DFT (LDA) run on La3Si3Sb in P-6m2, Sn substituting for Sb, 1 in 4 finished: density of states within about 0.4 eV of the Fermi energy = 0.526 states/eV per atom
DFT (r2SCAN) run on TaMoS3Se in P3m1, I substituting for S (site 1 of 3), 1 in 12 finished: density of states within about 0.4 eV of the Fermi energy = 0.224 states/eV per atom
DFT (PBEsol) run on MoSi2-type Hf2Cu in I4/mmm, neutral Cu vacancy, 27-atom cell finished: density of states within about 0.4 eV of the Fermi energy = 0.593 states/eV per atom
DFT (PBE) run on ZrTaC2 in No. 166, V_Ta^0 center, calculated in a cell of 28 atoms finished: density of states within about 0.4 eV of the Fermi energy = 0.255 states/eV per atom
DFT (PBEsol) run on Hf2TaNbN4 in No. 187 finished: density of states within about 0.4 eV of the Fermi energy = 0.342 states/eV per atom
DFT (r2SCAN) run on η-Hf3N2 in R-3m, W substituting for Hf (3-fold site), 1 in 21 finished: density of states within about 0.4 eV of the Fermi energy = 0.287 states/eV per atom
r2SCAN+D3(BJ)-ATM run on PtPdGeSi in No. 11 finished: density of states within about 0.4 eV of the Fermi energy = 0.262 states/eV per atom
DFT (PBEsol) run on PdIn in No. 221, Fe_In center, 1 of 16 replaced finished: density of states within about 0.4 eV of the Fermi energy = 0.419 states/eV per atom, spin polarisation near the Fermi level = -19.01 %, total spin magnetic moment of the cell = 3.237 μ_B, maximum atom-resolved spin moment = 3.118 μ_B
DFT (PBEsol) run on KTiO3 in No. 25 finished: density of states within about 0.4 eV of the Fermi energy = 0.530 states/eV per atom
DFT (r2SCAN) run on Hf2Ta3C5 in No. 166, O_C center (site 2 of 3), x_O = 20% finished: density of states within about 0.4 eV of the Fermi energy = 0.343 states/eV per atom
DFT (r2SCAN) run on HfSi2 (hafnium disilicide) in No. 15 finished: density of states within about 0.4 eV of the Fermi energy = 0.225 states/eV per atom
r2SCAN+D3(BJ)-ATM run on TiPtSe4 in No. 164, Sb_Pt center, 1 of 6 replaced (remark: doubtful: the average over energy may be far from the value at the Fermi level itself, and can even change the other way) finished: density of states within about 0.4 eV of the Fermi energy = 0.272 states/eV per atom
DFT (r2SCAN) run on Fe2P-type Pt2Ge finished: density of states within about 0.4 eV of the Fermi energy = 0.223 states/eV per atom
DFT (PBEsol) run on Mn2Co4GaSi in R-3m, neutral Mn vacancy, 32-atom cell finished: density of states within about 0.4 eV of the Fermi energy = 0.618 states/eV per atom, spin polarisation near the Fermi level = 52.35 %, total spin magnetic moment of the cell = 29.45 μ_B, maximum atom-resolved spin moment = 2.587 μ_B
DFT (PBE) run on BaMg14Ga in No. 38, Sn_Mg center (site 2 of 7), x_Sn = 7.14% finished: density of states within about 0.4 eV of the Fermi energy = 0.467 states/eV per atom
DFT (PBEsol) run on ordered Ta0.375Nb0.625N in No. 156, O_N center (site 1 of 8), x_O = 4.17% finished: density of states within about 0.4 eV of the Fermi energy = 0.092 states/eV per atom